unimolecular rate theory on PBE0-D3(BJ) gives gaseous CH3CH2OH (10 Pa in 100 Pa of N2) (remark: the same calculation in ωB97M-V missed its lab check on main-group rates) a log10 of the total one-step unimolecular decomposition rate in s⁻¹ (100 °C) of -24.1, a log10 of the total one-step unimolecular decomposition rate in s⁻¹ (200 °C) of -16.2, a log10 of the total one-step unimolecular decomposition rate in s⁻¹ (300 °C) of -10.9, a log10 of the total one-step unimolecular decomposition rate in s⁻¹ (400 °C) of -7.2 and a temperature at which the total one-step unimolecular decomposition rate reaches 0.01 s⁻¹ of 620 °C.

a collision-limit estimate on r2SCAN-D4//PBE0-D3(BJ) with Lindemann falloff gives the gas-phase reaction Rh(hfac)(CO)2 → Rh(hfac)(CO) + CO (hfac: hexafluoroacetylacetonate) (remark: not checked against measurements) a log10 of an upper bound on the rate constant in s⁻¹ (300 °C, in 100 Pa of N2) of -3.6.

B3LYP-D4/C-PCM predicts that the fifth transition state in the aqueous cleavage of the Si-N bond of Si(NH2)2F-NHSiH3 (a cluster model of silicon nitride) by HF (4 further explicit waters, etchant at 1 mol/L, associative path; at this point: H transfer) (remark: a structure keeps a stray imaginary mode; the vibrations don't confirm a saddle) has a Si-N distance (bond to the leaving group) of 2.005 Å and a magnitude of the imaginary frequency of 14 cm-1.

r2SCAN-D4/SMD//B3LYP-D4 predicts that the oxidation of the Si–Si bond in the silicon cluster model SiH₂(OH)–SiH(SiH₃)₂ by aqueous peracetic acid (alternative path (not the lowest found) via multi-step oxidation, 3 extra explicit waters, 1 M etchant) (remark: this method missed its lab check) has a Gibbs energy barrier at 25 °C (largest rise from the reactants or any minimum reached first) of 57.0 kJ/mol.

HSE06 on r2SCAN geometries gives an O atom (bonded to 2 In, 1 Ga and 1 Zn at 1.81 to 2.35 Å) in amorphous In-Ga-Zn-O (In:Ga:Zn = 1:1:2) (pristine structure from quench run 4) (remark: such values missed their lab check; a learned potential made the glass) a quadrupole coupling C_Q of ¹⁷O of -3.79 MHz.

LDA on r2SCAN+rVV10 geometries gives a free-standing (010) slab of antipolar orthorhombic (Pbca) Hf₀.₅Zr₀.₅O₂ with 6 cation layers (cations ordered in alternating Hf and Zr planes, 2 H₂O added to each face of the 51 Å² surface cell, Miller indices for a 10.0 × 5.2 × 5.1 Å cell) (remark: not checked against measurements) an energy relative to the bulk monoclinic (P21/c) phase and free H2O at 0 K of 114.2 meV per cation and an energy of the crystal that it was cut from relative to the bulk monoclinic (P21/c) phase of 26.8 meV per cation.

HISS predicts that an N vacancy near the interface of pseudomorphic Al0.25Ga0.75N on GaN(0001) (1.6 Å into the Al0.25Ga0.75N from interface 2, the N face, (000-1), of GaN against Al0.25Ga0.75N, at a site bonded to 1 Al + 3 Ga) (remark: one site in one model; the same calculation in HSE06 missed its lab check) has a transition level above valence band of GaN (+3/+1) of 0.86 eV, a transition level above valence band of GaN (+1/0) of 3.61 eV and a transition level above valence band of GaN (0/-1) of 3.78 eV.

HSE06 + Boltzmann transport with a constant relaxation time gives B2 IrSc (r2SCAN-relaxed structure) (remark: the same calculation in r2SCAN missed its lab check on Hall coefficients for a constant mean free path) an ordinary weak-field Hall coefficient at 295 K (negative if electron-like) of 1.01 ×10⁻¹⁰ m³/C.

LAK on r2SCAN geometries gives an In atom (neighbours O at 2.19, 2.24, 2.24, 2.33 and 2.64 Å; H at 2.37 Å; nearest metal Ga at 2.86 Å; 2.2 Å from the defect) with the most spin in its sphere at an O vacancy holding one H (charge 0; as H on metal; the missing O was bonded to 2 In, 1 Ga and 1 Zn; nearest metals Zn at 1.9 Å, Ga at 2.0 Å, In at 2.1 Å, In at 2.2 Å and Ga at 3.7 Å) in amorphous In-Ga-Zn oxide (In:Ga:Zn = 3:1:2) (remark: not checked against measurements; a learned potential made the glass; it may ionize in a larger cell; the isotropic part lacks core polarization; this form is never the stable one in HSE06) an isotropic ¹¹⁵In hyperfine coupling of 6510 MHz, a principal ¹¹⁵In hyperfine value (smallest in size) of 6433 MHz, a principal ¹¹⁵In hyperfine value (middle in size) of 6434 MHz and a principal ¹¹⁵In hyperfine value (largest in size) of 6664 MHz.

RPBE//rev-vdW-DF2 gives SiBr₃I_ads → SiBr₃_ads + I_ads on silicon-terminated Mo₃Si(110) (remark: DFT didn't follow the whole path; the reactant is unbound in this method, so this means little) an activation barrier from the adsorbed reactant of 0.08 eV.

DD-PBE0 on HSE06 geometries predicts that substitutional Cr on the Si site (CrSi) in beta-Si₃N₄ (charge -2, spin 2, about Cs symmetry, nucleus: Si with 4 N at 1.64 to 1.76 Å, 2.93 Å from the atom with the most spin, mean of 2 alike) has a net spin on the atom (in its Voronoi cell) of 0.029 electrons.

r2SCAN ΔSCF on r2SCAN+rVV10 geometries gives a C atom (in C2H4; bonded to 2 H and C, and to 3 Mo of the surface) of the adsorbed product of the step Et* → CH2=CH2* + H* (earlier: Et is adsorbed alone) on clean Mo(110) surface (areal coverage of 0.89 per square nanometer) (remark: the product may have lower forms) a core-level C 1s binding energy (from the Fermi level, calibrated to one measured line) of 284.33 eV.

r2SCAN+rVV10 predicts that oxygen-deficient antipolar Pbca ZrO₂ with cation fractions of 12.5% Al and 6.25% Si compensated by vacancies at 3.12% of the oxygen positions (cell and ions relaxed to zero stress, single Zr₂₆Al₄Si₂O₆₂ SQS cell) has an effective coordination number of Al of 5.5, a mean bond length of Al of 1.935 Å, an effective coordination number of Zr of 6.5, a mean bond length of Zr of 2.135 Å, an effective coordination number of Si of 4.2 and a mean bond length of Si of 1.680 Å.

rev-vdW-DF2 on r2SCAN+rVV10 geometries predicts that one H2 molecule in vitreous SiO₂ (lowest-energy site in one cell, centered 3.06 Å from the nearest atom of the pristine glass, shortest contact H–O 2.78 Å) (remark: not checked against measurements; a learned potential made the glass) has a solution energy (from the free gas, negative if bound) of -0.14 eV.

PBEsol ΔSCF on r2SCAN+rVV10 geometries predicts that a surface Ru atom (bonded to H and 9 Ru, and to C of the adsorbate; level with the adsorbate-free surface's top heavy atom; one of 2 alike) beside intact adsorbed C2H4 on clean Ru(0001) surface (areal coverage of 0.99 per square nanometer) has a core-level Ru 3d5/2 binding energy (from the Fermi level, calibrated to one measured line) of 279.77 eV and a core-level Ru 3d5/2 binding-energy shift (relative to the substrate's own line) of -0.22 eV.

rev-vdW-DF2 gives SiFI on Si-terminated tetragonal MoSi₂(112) (remark: some starts fell apart, so it may be short-lived) a net Bader charge on the adsorbate of -0.08 e, a work function change on adsorption (one adsorbate per 1.24 nm²) of 0.30 eV and a highest harmonic wavenumber of the adsorbate of 802 cm-1.

r²SCAN predicts that substitutional Zn on the C site (ZnC) in TaC (Fm3̄m, no. 225) has a Bader charge of Zn of -0.94 e, a magnetic moment of Zn of 0.0 μB, a relaxation volume of 10.1 Å³ and a shortest Zn-Ta distance of 2.42 Å.

transition-state theory on rev-vdW-DF2//r2SCAN+rVV10 predicts that the reaction [C5H7O2]* + AlMe2(OiPr) → Me* + [C5H7O2]AlMe(OiPr)* (AlMe2(OiPr) = isopropoxodimethylaluminium) at a full inhibitor layer of acetylacetone (enol) (bound by Hacac + OH* → C5H7O2* + H2O; 3.6 per nm²), less one molecule per cell, on non-crystalline Al₂O₃ with 7.2 surface OH groups per square nanometer (10 Pa gas pressure, 1.11 nm² cell) (remark: not checked against measurements; a higher saddle may lie on the way; one patch of a glass that a learned potential made; the product can fall back, so it assumes a further step that takes 1 s; the slab has a lower form; with estimated vibrations) has a log10 of the net rate per site in s⁻¹, ignoring competing reactions (150 °C) of -10.1, a log10 of the net rate per site in s⁻¹, ignoring competing reactions (250 °C) of -11.4 and a log10 of the net rate per site in s⁻¹, ignoring competing reactions (350 °C) of -12.2.

ωB97M-V//ωB97X-D3(BJ) predicts that the gas-phase dissociation MoMeF3 → MoMeF2 + F (remark: not checked against measurements) has a bond dissociation energy at 0 K of 5.06 eV.

RPBE//r2SCAN+rVV10 predicts that the reaction SiMe3(NMe2) → C5H14NSi* + H* (by C-H scission; SiMe3(NMe2) = (dimethylamino)trimethylsilane) on clean Co(0001) surface (slab cell with a surface area of 0.84 nm²) (remark: r2SCAN+rVV10 missed its lab check on barriers) has an activation barrier (from the adsorbed state) of 0.26 eV and a transition-state energy (relative to the separated reactants) of 0.93 eV.

PBE0-D3(BJ) gives the gas-phase reaction MnCp(CO)2(NCMe) → MnCp(CO)2 + MeCN (NCMe: acetonitrile) (remark: this method missed its lab check; a ground state's spin is unsure) a bond dissociation enthalpy at 298 K of 106.6 kJ/mol and a reaction entropy at 298 K and 1 bar of 172 J/(mol K).

harmonic transition-state theory on r2SCAN+rVV10//rev-vdW-DF2 gives the reaction Mo(N(CH3)2)(NH2)* → Mo(NH2)* + N(CH3)2* on Mo/N-terminated β-Mo2N(001) (remark: the same calculation in rev-vdW-DF2 missed its lab check on barriers; the saddle has no imaginary mode on a rigid slab; an earlier saddle may be higher) a log10 of the forward rate constant in s⁻¹ (200 °C) of 0.1, a log10 of the forward rate constant in s⁻¹ (300 °C) of 2.3, a log10 of the forward rate constant in s⁻¹ (400 °C) of 3.9 and a log10 of the backward rate constant in s⁻¹ (300 °C, per site at unit coverages) of 10.4.

r²SCAN predicts that an O atom (neighbours Zn at 1.92 Å (which has 5 O), In at 2.04 Å (6 O), In at 2.09 Å (6 O); 3.72 Å from the defect) at interstitial H (charge -1; as H on metal; nearest metals Zn at 1.7 Å, Zn at 1.8 Å, In at 2.6 Å, In at 2.9 Å and Ga at 3.0 Å) in amorphous In-Ga-Zn-O (In:Ga:Zn = 5:1:6) (remark: such values missed their lab check; a learned potential made the glass; usually not the lowest form at this charge) has a quadrupole coupling C_Q of ¹⁷O of 4.25 MHz and a field-gradient asymmetry η of 0.49.

rev-vdW-DF2 on r2SCAN+rVV10 geometries predicts that one Mg atom on free-standing monolayer h-BN with a four-atom hole (one N and its three neighbours) whose 6 rim atoms are replaced by O (remark: not checked against measurements; the saddle is unconfirmed) has a barrier to pass through the sheet from where it lands of 0.92 eV.

r2SCAN+rVV10 predicts that TiO₂:Al (rutile, 2 Al_Ti + 1 V_O in 8 f.u.) (coherent (001) epitaxy on RuO₂, most stable of the configurations tested, Cm, axes in the ideal rutile setting with a ≤ b) (remark: this method missed its lab check; r2SCAN+rVV10 missed a lab check of how strain shifts anatase's soft mode; undoped rutile TiO2 comes out much too soft) has a soft-mode frequency along a of 277 cm-1, a soft-mode frequency along b of 277 cm-1, a soft-mode frequency along c of 124 cm-1, a soft-mode share of the ionic permittivity along a of 0.13, a soft-mode share of the ionic permittivity along b of 0.13 and a soft-mode share of the ionic permittivity along c of 0.11.

r2SCAN+rVV10 predicts that one HCl molecule in amorphous SiO2 with one OH group to six Si (modelled as Si36O75H6) (at one cell's bottleneck, centred 0.51 Å from the nearest atom of the undisturbed glass, closest contact H to O 1.60 Å, at the transition state) (remark: the glass is a bond-switching model; the top is approximate, as no saddle converged) has a Bader charge of the molecule of -0.03 e, a bond length in the molecule of 1.316 Å, a largest displacement of an atom of the glass of 2.40 Å and a strain energy of the glass of 1.00 eV.

B3LYP-D4/C-PCM gives the first intermediate in the aqueous cleavage of the Sn-O bond of Sn(CH3)(OH)2-OSn(OH)2CH3 (a cluster model of a tin-oxo resist) by H2PO4⁻ (3 further explicit waters, etchant at 1 mol/L, a path on which the metal first binds the new group; at this point: with the bond whole and a new group other than water on the metal) a Sn-O distance (bond to the leaving group) of 2.005 Å.

r²SCAN gives a Ga atom (neighbours O at 1.84, 1.85, 1.89 and 2.03 Å; nearest metal Ga at 2.73 Å; 1.61 Å from the defect) at an O vacancy (charge +1; the missing O was bonded to 1 In, 1 Ga and 1 Zn; nearest metals Ga at 1.6 Å, Zn at 1.8 Å, In at 2.0 Å, Zn at 3.4 Å and In at 3.4 Å) in amorphous InGaZnO4 (cooled at 3 K/ps) (remark: not checked against measurements; a learned potential made the glass; this method's Ga and In couplings were 30 to 70% too small in two measured radicals; the isotropic part lacks core polarization; this form is never the stable one in HSE06) an isotropic ⁶⁹Ga hyperfine coupling of 614 MHz, a principal ⁶⁹Ga hyperfine value (smallest in size) of 593 MHz, a principal ⁶⁹Ga hyperfine value (middle in size) of 593 MHz and a principal ⁶⁹Ga hyperfine value (largest in size) of 657 MHz.

RPBE//r2SCAN+rVV10 gives the reaction BH3(g) → BH2* + H* (dissociative adsorption) at the two atoms of one dimer (bare Si and bare Si) on clean Si(001)-(2×1) surface, ε_xx = ε_yy = −3.0% (lateral cell area of 2.22 nm²) (remark: not checked against measurements) an adsorption energy before reaction (negative if bound) of -1.55 eV and a reaction energy (from the separated reactants to the product) of -1.52 eV.

harmonic transition-state theory on RPBE//rev-vdW-DF2 gives *CH₃CH₂CH₂ → *CH₃CH₂CH + *H on the Co/Si-terminated CoSi(100) facet a log10 of the forward rate constant in s⁻¹ (200 °C) of 7.8, a log10 of the forward rate constant in s⁻¹ (300 °C) of 8.8, a log10 of the forward rate constant in s⁻¹ (400 °C) of 9.4 and a log10 of the backward rate constant in s⁻¹ (300 °C, per site at unit coverages) of 11.6.

r2SCAN+rVV10 predicts that the S-on-Mo substitutional defect in suspended monolayer 2H-MoS₂ subjected to 4% equibiaxial tension has a most stable charge with Fermi level in mid gap of 0.00 e.

r²SCAN gives a suspended (0001)-oriented film, 1.88 nm in thickness, of TaN (P6̄m2, no. 187) (13-atomic-layer slab, Ta termination on both surfaces, 300 K, current ∥ [112̄0], atomic-sphere projection) (remark: magnetic here, unlike the bulk, perhaps spuriously; functionals differ widely on its moments; another spin state competes) a share of the ballistic conductance (layer 7 from the top, Ta) of 2.0 %.